[PBEsol] CuScS2 (space group No. 156), (11-20)-oriented surface, d_slab = 7.4 Å: average nearest-neighbor distance = 2.282 Å, z_max − z_min of the slab's atomic positions = 5.910 Å, minimum atomic pair distance r_min = 2.202 Å
[LDA+U] wakefieldite (VYO4), (110)-oriented surface, d_slab = 10.1 Å (remark: doubtful: it includes the strain energy of another functional's geometry): surface energy γ = 1.1 J m-2